{"compound": "filled skutterudite LaFe4P12", "method": "DFT-r2SCAN", "partial DOS of La 5d states at E_F per eV and La atom": 0.072, "partial DOS of La 4f states at E_F per eV and La atom": 0.22, "partial DOS of Fe 3d states at E_F per eV and Fe atom": 0.82, "partial DOS of P 3p states at E_F per eV and P atom": 0.24}
{"compound": "orthorhombic ZrCu6In6", "space_group": "Immm", "method": "DFT-r2SCAN", "partial DOS of Zr 4d states at E_F per eV and Zr atom": 0.92, "partial DOS of Cu 3d states at E_F per eV and Cu atom": 0.059, "partial DOS of In 5s states at E_F per eV and In atom": 0.036, "partial DOS of In 5p states at E_F per eV and In atom": 0.22}
{"compound": "hexagonal Y2CBi", "space_group": "P63/mmc", "method": "DFT-r2SCAN", "partial DOS of Y 4d states at E_F per eV and Y atom": 0.36, "partial DOS of C 2p states at E_F per eV and C atom": 0.014, "partial DOS of Bi 6s states at E_F per eV and Bi atom": 0.009, "partial DOS of Bi 6p states at E_F per eV and Bi atom": 0.30}
{"compound": "tetragonal Cr3Ru", "space_group": "P4/mmm", "method": "DFT-r2SCAN", "partial DOS of Cr 3d states at E_F per eV and Cr atom": 0.69, "partial DOS of Ru 4d states at E_F per eV and Ru atom": 1.27}
{"compound": "tetragonal Ti5GaSb2", "space_group": "I4/mcm", "method": "DFT-r2SCAN", "partial DOS of Ti 3d states at E_F per eV and Ti atom": 0.94, "partial DOS of Ga 4s states at E_F per eV and Ga atom": 0.004, "partial DOS of Ga 4p states at E_F per eV and Ga atom": 0.10, "partial DOS of Sb 5s states at E_F per eV and Sb atom": 0.005, "partial DOS of Sb 5p states at E_F per eV and Sb atom": 0.053}
{"compound": "Zr6RhAs2", "space_group": "P-62m", "method": "DFT-r2SCAN", "partial DOS of Zr 4d states at E_F per eV and Zr atom": 0.91, "partial DOS of Rh 4d states at E_F per eV and Rh atom": 0.31, "partial DOS of As 4s states at E_F per eV and As atom": 0.009, "partial DOS of As 4p states at E_F per eV and As atom": 0.080}
{"compound": "hexagonal LaPt2", "space_group": "P6/mmm", "method": "DFT-r2SCAN", "partial DOS of La 5d states at E_F per eV and La atom": 0.68, "partial DOS of La 4f states at E_F per eV and La atom": 0.093, "partial DOS of Pt 5d states at E_F per eV and Pt atom": 0.96}
{"compound": "monoclinic Hf4AuSi4", "space_group": "C2/m", "method": "DFT-r2SCAN", "partial DOS of Hf 5d states at E_F per eV and Hf atom": 0.60, "partial DOS of Au 5d states at E_F per eV and Au atom": 0.14, "partial DOS of Si 3p states at E_F per eV and Si atom": 0.11}